First-principles data

## ordered Ga₀.₅AlIn₀.₅O₃ (Cm)
GGA-PBE results
E_mix (ref. GaAl₃O₆ and GaIn₃O₆, both Cm): 75.16 meV/atom